L10 CuAu, (201) slab by r2SCAN (remark: perhaps lowered by a distortion) => surface energy 1.26 J m-2
ordered Cs0.5K0.5Al3O2N2 (C222), (010) slab by r2SCAN+rVV10 (remark: may be polar) => surface energy 2.24 J m-2
Mn11Fe2Co25 (P-1), (100) slab by r2SCAN => surface energy 2.62 J m-2
BaLa3Cu4O12 (Im-3), (111) slab by r2SCAN => surface energy 1.41 J m-2
ZnBe2O3 (Cmc21), (010) surface by r2SCAN => surface energy 1.33 J m-2
Ni8Cr2O11 (P-1), (010) slab by r2SCAN+U => surface energy 2.14 J m-2
K3Na3Bi7Te14 (R-3), (01-15) slab by r2SCAN+rVV10 => surface energy 0.34 J m-2
CsBiTe2 (P-3m1), (11-21) slab by r2SCAN+rVV10 => surface energy 0.34 J m-2
Ni2Pt9CuZn3Al (P4/mmm), (110) slab by r2SCAN => surface energy 1.91 J m-2
Pt2PdSi (Cmcm), (130) slab by r2SCAN => surface energy 1.62 J m-2
Zn4Be12Se15 (I-43m), (321) slab by r2SCAN+rVV10 => surface energy 0.92 J m-2
ordered Ba0.125Ca0.875TeF6 (I4mm), (112) slab by r2SCAN => surface energy 0.32 J m-2